First-principles data

Crystal & Symmetry & Case & Functional & Remark & Result \\
\hline
tetragonal AgNaIn$_{2}$S$_{4}$ & I$\bar{4}$2m, tetragonal & - & LDA & doubtful & direction-averaged hole mass m$_{h}$ (harmonic mean) 0.468 m_e \\
WO3 & P4/nmm & +6.75% shear strain between [100] and [001] & HSE06 & doubtful & direction-averaged hole mass m$_{h}$ (harmonic mean) 1.532 m_e \\
Ga5Al3Se5S3 & P3m1 & at 6 GPa & GLLB-SC & - & direction-averaged hole mass m$_{h}$ (harmonic mean) 0.451 m_e \\
orthorhombic ordered CuIn$_{0.25}$Ga$_{0.25}$Al$_{0.5}$S$_{2}$ & Amm2, orthorhombic & - & PBEsol & - & direction-averaged hole mass m$_{h}$ (harmonic mean) 0.397 m_e \\
hexagonal BI$_{3}$ & P6$_{3}$/m, hexagonal & external pressure of 4 GPa & r2SCAN & doubtful & direction-averaged hole mass m$_{h}$ (harmonic mean) 0.649 m_e \\
LaLiCdAs2 & P3m1 & - & PBEsol & - & direction-averaged hole mass m$_{h}$ (harmonic mean) 0.235 m_e; arithmetic mean of the Voigt and Reuss shear moduli 37.15 GPa; Hill Young's modulus E$_{H}$ 92.81 GPa; C$_{11}$ 114.1 GPa; C$_{12}$ 32.68 GPa \\
tetragonal SrCdW$_{2}$O$_{8}$ & I$\bar{4}$, tetragonal & - & PBEsol & doubtful & direction-averaged hole mass m$_{h}$ (harmonic mean) 2.276 m_e \\
Cs2TlI3 & Immm & - & r2SCAN & - & direction-averaged hole mass m$_{h}$ (harmonic mean) 1.414 m_e \\
orthorhombic InB$_{3}$N$_{4}$ & Amm2, orthorhombic & - & optB88-vdW & - & direction-averaged hole mass m$_{h}$ (harmonic mean) 0.445 m_e \\
tetragonal ordered Zr$_{0.75}$Ti$_{0.25}$O$_{2}$ & I$\bar{4}$2m, tetragonal & - & r2SCAN & - & direction-averaged hole mass m$_{h}$ (harmonic mean) 1.685 m_e \\
orthorhombic CsTlAg$_{2}$Br$_{4}$ & I222, orthorhombic & - & LDA & - & direction-averaged hole mass m$_{h}$ (harmonic mean) 0.720 m_e \\
trigonal ordered Ga$_{0.5}$Al$_{0.5}$Te$_{0.125}$Se$_{0.875}$ & P3m1, trigonal & +1.5% (0001) biaxial strain & rev-vdW-DF2 & - & direction-averaged hole mass m$_{h}$ (harmonic mean) 0.253 m_e; strain energy E$_{s}$ 3.533 meV atom⁻¹; mean in-plane normal stress in the tension-positive convention 1.492 GPa \\
rhombohedral BiFeO3 & R3c & +1.8% shear strain between [0001] and [11-20] & HSE06 & doubtful & direction-averaged hole mass m$_{h}$ (harmonic mean) 1.683 m_e \\
monoclinic In$_{4}$SiS$_{4}$ & Cc, monoclinic & - & PBEsol & - & direction-averaged hole mass m$_{h}$ (harmonic mean) 0.271 m_e \\
PbH4 & I-43m & - & GLLB-SC & doubtful & direction-averaged hole mass m$_{h}$ (harmonic mean) 1.104 m_e \\
C12H10Cl2HgN2O4 & P-1 & - & r2SCAN+D3(BJ) & doubtful & direction-averaged hole mass m$_{h}$ (harmonic mean) 2.043 m_e \\
monoclinic C$_{16}$H$_{6}$S$_{6}$ & C2/c, monoclinic & external pressure of 3 GPa & EV93 & - & direction-averaged hole mass m$_{h}$ (harmonic mean) 1.127 m_e \\
KInSe2 & I-42d & - & LDA & doubtful: it relaxed to a cell whose proportions differ from the given one's by over 8% & direction-averaged hole mass m$_{h}$ (harmonic mean) 0.458 m_e \\
monoclinic C$_{3}$H$_{6}$S & P2$_{1}$/c, monoclinic & - & mTASK & doubtful & direction-averaged hole mass m$_{h}$ (harmonic mean) 8.263 m_e \\
MgCN2 & R-3m & -2% uniaxial strain along [0001] & r2SCAN & - & direction-averaged hole mass m$_{h}$ (harmonic mean) 1.157 m_e; strain energy E$_{s}$ 4.993 meV atom⁻¹; uniaxial tensile stress (negative in compression) -7.274 GPa \\
monoclinic ordered Mg$_{0.5}$Zn$_{0.25}$Cd$_{0.25}$O & C2/m, monoclinic & - & WC & doubtful & direction-averaged hole mass m$_{h}$ (harmonic mean) 1.015 m_e \\
tetragonal ordered Zn$_{0.5}$Cd$_{0.5}$SiAs$_{2}$ & I$\bar{4}$, tetragonal & - & PBEsol & - & direction-averaged hole mass m$_{h}$ (harmonic mean) 0.152 m_e; arithmetic mean of the Voigt and Reuss shear moduli 37.51 GPa; Hill Young's modulus E$_{H}$ 95.67 GPa; C$_{11}$ 107.1 GPa; C$_{12}$ 51.78 GPa \\
trigonal HfMo$_{2}$O$_{8}$ & P$\bar{3}$m1, trigonal & - & PBEsol & - & direction-averaged hole mass m$_{h}$ (harmonic mean) 4.308 m_e \\
orthorhombic Ga$_{2}$AlSb$_{2}$P & Imm2, orthorhombic & - & r2SCAN+D4 & - & direction-averaged hole mass m$_{h}$ (harmonic mean) 0.164 m_e \\